- CrY2N (space group R-3m, rhombohedral), biaxial ε∥ = +3%, (0001) plane: SevenNet-l3i5 (machine-learned potential) lowest optical phonon frequency at Γ (imaginary shown as negative) 98.50 cm⁻¹
- GaCo2Fe (space group Fm-3m, cubic), +2.4% (001) biaxial strain, out-of-plane dimension fixed: HSE03 lowest optical phonon frequency at Γ (imaginary shown as negative) 190.9 cm⁻¹
- CrHf2N3 (space group Immm, orthorhombic): MACE-MPA-0 (machine-learned potential) lowest optical phonon frequency at Γ (imaginary shown as negative) 105.7 cm⁻¹
- In3Al4Sb7 (space group R3m): DFT-HSE06 lowest optical phonon frequency at Γ (imaginary shown as negative) 25.22 cm⁻¹
- MnTe2 (space group P-3m1, trigonal): r2SCAN+rVV10 lowest optical phonon frequency at Γ (imaginary shown as negative) 83.07 cm⁻¹
- Cu2LiKBr4 (space group I222, orthorhombic), -1% [010] uniaxial strain: DFT-r2SCAN lowest optical phonon frequency at Γ (imaginary shown as negative) 36.94 cm⁻¹
- CaIn2Ga2 (space group P-3m1): DFT-PBEsol lowest optical phonon frequency at Γ (imaginary shown as negative) 29.20 cm⁻¹
- Al2Ta3Ti3C4 (space group P3m1, trigonal): DFT-PBEsol lowest optical phonon frequency at Γ (imaginary shown as negative) 62.04 cm⁻¹, e-ph resistivity at room temperature (I ∥ ab) 25.98 uOhm cm, ρph(300 K) along c 93.11 uOhm cm, electron-phonon coupling parameter 0.276, electron mean free path λ (300 K) 7.400 nm